Calculated properties

Within ωB97M-V//r2SCAN+rVV10, the reaction Al* + 3 F* + Sn(acac)2(g) → Al vacancy + AlF2(acac)(g) + SnF(acac)(g) at a top Al atom (originally bonded to 5 F) on α-AlF3(11-20) (1.39 nm² cell) (remark: r2SCAN+rVV10 missed its lab check on which materials etch) is found to have an energy change of the overall reaction per etched atom of 2.70 eV.
Within r2SCAN+rVV10, the reaction NH2(surface) + 1/2 Br2(g) → Br(surface) + 1/2 N2(g) + H2(g) on β-Si3N4(0001) with 6.0 NH2 and 6.0 NH per nm², after replacing 4.0 NH2 per nm² by Br (1.50 nm² cell) (remark: not checked against measurements) is found to have a mean energy change of the reaction on going from zero to this coverage of 0.11 eV.